First-principles data

When K1 O2 Y1 (R-3m) is calculated with LAK, the volume per atom is 16.3 Å³/atom.
We ran r2SCAN+rVV10 on Br6 Lu3 Tb1 (C2/m) and found that its volume per atom is 29.4 Å³/atom.
We ran DFT (r2SCAN) on AgVMoO5(TeO3) (P21/c) and found that its volume per atom is 15.5 Å³/atom.
When NbRh3Pd2 (P-3m1) is calculated with DFT (r2SCAN), the volume per atom is 14.6 Å³/atom.